Simulation summary

| formula | system | functional | remark | mean energy of the fourth-lowest majority-spin Ce f level in the conduction band (above the valence band edge) [eV] | bottom of the fourth-lowest majority-spin Ce f level in the conduction band (above the valence band edge) [eV] | top of the fourth-lowest majority-spin Ce f level in the conduction band (above the valence band edge) [eV] | filling of the fourth-lowest majority-spin Ce f level in the conduction band [%] | share on Ce of the fourth-lowest majority-spin Ce f level in the conduction band [%] |
|---|---|---|---|---|---|---|---|---|
| MgZnO2 (Pmc21) with Ce on 6.25% of the Mg sites (1.3×10²¹ cm⁻³) | ordered alloy, periodic array of neutral dopants, at the undoped r2SCAN lattice, no spin-orbit coupling | TASK on r2SCAN geometries | not checked against measurements | 5.59 | 5.56 | 5.72 | 0.0 | 93 |